Calculated properties

compound & space group & theory & transport spin polarization [%] & ħω_p (minimum over directions) [eV] & intraband plasma frequency maximised over crystal directions [eV] & electron mean free path–resistivity product λρ_0 [10⁻¹⁶ Ω m²] & ρλ along the best axis [10⁻¹⁶ Ω m²] & resistivity times electron mean free path along the axis where the product is largest [10⁻¹⁶ Ω m²] \\
\hline
V2Fe4H & P4/mmm & DFT (r2SCAN) & 14 & 3.69 & 4.47 & 11.9 & 10.7 & 15.3 \\
dhcp FeH & - & DFT (r2SCAN) & 43 & 4.70 & 6.26 & 8.7 & 7.4 & 9.5 \\
MgZr3Fe8 & P-4m2 & DFT (r2SCAN) & 54 & 2.73 & 2.79 & 24.7 & 24.1 & 24.9 \\
TiFeCo2 & Fm-3m & DFT (r2SCAN) & 65 & 4.52 & 4.52 & 11.4 & 11.4 & 11.4 \\
ScFeGe & P-62m & DFT (r2SCAN) & 0.0 & 0.49 & 0.76 & 165.1 & 109.1 & 222.1 \\
inverse Heusler Fe2RuGe & - & DFT (r2SCAN) & 37 & 4.94 & 4.94 & 10.5 & 10.5 & 10.5 \\
Fe3GaH & Pm-3m & DFT (r2SCAN) & 59 & 5.47 & 5.47 & 10.1 & 10.1 & 10.1 \\
MnGaH3 & Pm-3m & DFT (r2SCAN) & 3 & 6.01 & 6.01 & 11.4 & 11.4 & 11.4 \\
Mn2RhPd & Fm-3m & DFT (r2SCAN) & 24 & 4.65 & 4.65 & 15.3 & 15.3 & 15.3 \\
ThMn2Si2 & I4/mmm & DFT (r2SCAN) & 0.0 & 2.07 & 2.87 & 30.3 & 21.4 & 38.1 \\
CaCu5-type ThNi5 & - & DFT (r2SCAN) & 9 & 3.44 & 4.15 & 12.2 & 9.5 & 14.1 \\
Mn3GaB & Pm-3m & DFT (r2SCAN) & 52 & 4.64 & 4.64 & 12.7 & 12.7 & 12.7 \\
Fe3Pd & Fm-3m & DFT (r2SCAN) & 77 & 6.19 & 6.19 & 9.9 & 9.9 & 9.9 \\
LaCo3Ni2 & P6/mmm & DFT (r2SCAN) & 20 & 4.29 & 4.29 & 10.6 & 10.3 & 11.3 \\
Fe3AuN & Pm-3m & DFT (r2SCAN) & 19 & 3.32 & 3.32 & 17.0 & 17.0 & 17.0 \\
V2Mn3Si2 & Immm & DFT (r2SCAN) & 12 & 2.55 & 3.68 & 17.6 & 12.3 & 23.8 \\
MnCu2P2 & P-4m2 & DFT (r2SCAN) & 83 & 4.65 & 5.16 & 12.7 & 12.3 & 13.7 \\
Fe7SnN2 & I-42m & DFT (r2SCAN) & 0.0 & 1.35 & 1.95 & 40.6 & 29.8 & 49.6 \\
antiperovskite Ni3PdN & - & DFT (r2SCAN) & 15 & 4.44 & 4.44 & 7.8 & 7.8 & 7.8 \\
LiMnSe2 & P-6m2 & DFT (r2SCAN) & 77 & 2.03 & 4.80 & 26.0 & 14.1 & 45.4 \\
florenskyite (TiFeP) & - & DFT (r2SCAN) & 0.0 & 1.91 & 2.40 & 22.7 & 19.1 & 28.9 \\
L12 Fe3Pt & Pm-3m & DFT (r2SCAN) & 42 & 6.18 & 6.18 & 8.1 & 8.1 & 8.1 \\
MnRhAs & P-62m & DFT (r2SCAN) & 0.0 & 2.30 & 2.68 & 23.4 & 22.4 & 25.5 \\
Mn5C2 & C2/c & DFT (r2SCAN) & -14 & 1.69 & 2.33 & 26.3 & 21.7 & 36.4 \\